Simulation summary

KBa3Mg8(PO4)8 (P-1)
functional: r²SCAN0
heat of formation: -2.88 eV atom⁻¹

Ca8Mg8(AsO4)7(SeO4)F8 (C2), (001) slab
functional: r2SCAN
remark: may be polar
surface energy σ: 0.85 J/m²